Calculated properties

According to DD-r2SCAN, V_Hf in monoclinic HfO2 (total magnetization (μB): 1 for q = -1, 0 for q = -2, metastable minimum for q = -1) (remark: one charge is never the lowest (negative U); such values missed their lab check) has a vertical emission energy if radiative (electron capture at charge -1) of 2.46 eV and a vertical photoionization energy (electron release from charge -2) of 5.75 eV.
At the HSE06 level, Ge on Si's site next to a vacancy of N in beta-Si3N4 [P63/m] (on the N site with 3 Si neighbours at a mean 1.73 Å, net spin 0 μB at charge +3 and 1 μB at charge +2) (remark: one charge is never the lowest (negative U); such energies were too low in their lab check) shows a vertical emission energy if radiative (electron capture at charge +3) of 2.89 eV and a vertical photoionization energy (hole release from charge +3) of 2.87 eV.
According to HISS, the V_C–As_Si center in 4H-SiC [P63mc] (hexagonal-site C plus hexagonal-site Si, spin moment 0 μB at q = +1, 1 μB at q = 0) (remark: such values missed their lab check) has a vertical emission energy if radiative (electron capture at charge +1) of 0.67 eV, a vertical photoionization energy (electron release from charge 0) of 1.92 eV, a vertical emission energy if radiative (hole capture at charge 0) of 1.76 eV and a vertical photoionization energy (hole release from charge +1) of 3.01 eV.
According to HISS, N_i in InGaZnO4 [P2/m] (no cation disorder, net spin moment 2 μB in charge state +1 and 1 μB in charge state 0, charge state +1 being a metastable configuration) (remark: one charge is never the lowest (negative U); such values missed their lab check) has a vertical emission energy if radiative (electron capture at charge +1) of 0.07 eV, a vertical photoionization energy (electron release from charge 0) of 3.13 eV, a vertical emission energy if radiative (hole capture at charge 0) of 0.91 eV and a vertical photoionization energy (hole release from charge +1) of 3.98 eV.
According to r²SCAN, Re on Si's site in alpha-quartz SiO2 [P3221] (net spin 1 μB at charge 0 and 2 μB at charge -1, in a metastable form at charge -1) (remark: such energies were too low in their lab check) has a vertical emission energy if radiative (electron capture at charge 0) of 0.21 eV, a vertical photoionization energy (electron release from charge -1) of 2.93 eV, a vertical emission energy if radiative (hole capture at charge -1) of 3.68 eV and a vertical photoionization energy (hole release from charge 0) of 6.39 eV.
According to HSE06, As_i in diamond cubic Si (N↑ − N↓ equivalent to 0 μB at q = +1 and 1 μB at q = 0) (remark: such energies were too low in their lab check) has a vertical emission energy if radiative (electron capture at charge +1) of 0.44 eV, a vertical photoionization energy (electron release from charge 0) of 1.05 eV, a vertical emission energy if radiative (hole capture at charge 0) of 0.09 eV and a vertical photoionization energy (hole release from charge +1) of 0.70 eV.
At the r²SCAN level, Ca on Al's site in alpha-Al2O3 [R-3c] (net spin 2 μB at charge +1 and 1 μB at charge 0) (remark: such energies were too low in their lab check) shows a vertical emission energy if radiative (electron capture at charge +1) of 6.40 eV and a vertical photoionization energy (hole release from charge +1) of 0.75 eV.
According to HSE06, S_O in baddeleyite (ZrO2) (3-fold Zr-coordinated O site, mean distance 2.09 Å, total magnetic moment 1 μB for q = +5 and 0 μB for q = +4, metastable configuration for q = +4) (remark: it has rearranged away from the named sites; one charge is never the lowest (negative U); an unsure charge correction; such energies were too low in their lab check) has a vertical emission energy if radiative (electron capture at charge +5) of 3.53 eV.
According to HSE06, Pt on Ga's site in β-Ga2O3 [C2/m] (on the Ga site with 6 O neighbours at a mean 2.00 Å, net spin 0 μB at charge +1 and 1 μB at charge 0) (remark: the host also self-traps holes; such energies were too low in their lab check) has a vertical emission energy if radiative (hole capture at charge 0) of 1.95 eV.